DFT results

Q: What does r2SCAN ΔSCF give for Li at the Be position next to F at the O position in wurtzite beryllia [P6₃mc] (charge 0, atom: Li with 3 O at 1.79 to 1.80 Å and 1 F at 1.85 Å, part of the defect) (remark: such values missed their lab check, which had only other elements)?
A: The core-level Li 1s binding-energy shift (relative to Li on Be's site at charge -1) is 1.34 eV, the initial-state part of the Li 1s shift (relative to Li on Be's site at charge -1) is 1.24 eV and the final-state (screening) part of the Li 1s shift (relative to Li on Be's site at charge -1) is 0.10 eV.